DFT results

compound, space group, case, theory, remark, result
Fe2SeTe, "P-6m2, hexagonal", -, DFT-LDA, -, magnetic moment per atom 1.2 μ_B/atom
SnPt2S3Se3, "Cm, monoclinic", -, HSE06@PBE, -, computed energy band gap 0.5 eV
CuCdAsBr, -, "neutral copper vacancy defect (VCu) in a sheet, 36-atom cell", GGA-PBEsol, -, electronic density of states near the Fermi level (within about 0.4 eV) 0.244 states/eV per atom
HgZnTe2, "R3m, rhombohedral", "(11-20) surface plane, 8.9 Å film", PW91, doubtful: it includes the strain energy of another functional's geometry, γ_surf 0.1 J m⁻²
ZrTiGe2Si2, C2, "(100) surface, 4.4 Å film", GGA-PBE, -, electronic density of states near the Fermi level (within about 0.2 eV) 0.597 states/eV per atom
LiAg3Br4, C2/m, -, PBE0@PBE, -, computed energy band gap 3.3 eV
Sn3S4Se2, C2/m, "sheet, 1 layer", PBE+D3(BJ), -, ionization potential (IP) 6.1 eV
SrMnCoAs2, "I-4m2, tetragonal", "substitutional iron on the manganese site (FeMn), 1 in 5", GGA-PBEsol, doubtful, energy of substitution -0.2 eV
Ti2SiGe, C2/m, "(010) surface, 9.1 Å film", r²SCAN, -, γ_surf 1.6 J m⁻²
NiAs-type PtSn, -, -, GGA-PBEsol, -, electronic density of states near the Fermi level (within about 0.2 eV) 0.366 states/eV per atom; average Fermi velocity 9.672 10⁵ m/s
vacancy-ordered double perovskite Cs2SnCl6, "Fm-3m, cubic", -, SevenNet-0 (machine-learned potential), -, E_form -1.6 eV atom⁻¹
TiSn3Si4S16, "I-4m2, tetragonal", -, PET-MAD-S 1.6+D3(BJ) (machine-learned potential), -, volume per atom 23 Å^3/atom
Hf4PtCd, "C2/m, monoclinic", "(100) surface plane, 16.9 Å film", GGA-PBEsol, -, γ_surf 2.7 J m⁻²
HfTaNb2N4, "P3m1, trigonal", "neutral niobium vacancy defect (VNb) (site 2 of 2), 32-atom cell", r²SCAN, -, electronic density of states near the Fermi level (within about 0.4 eV) 0.271 states/eV per atom
AuCuHgI4, "P222, orthorhombic", -, GGA-PBEsol, doubtful: the gap is so narrow that the bands may be inverted, orientationally averaged effective hole mass (harmonic average) 0.321 m_e
SnGeO4, -, "(010)-oriented slab, about 7 Å thick (on the ordered crystal's own axes), with Se for the outermost O", GGA-PBEsol, -, work function 5.0 eV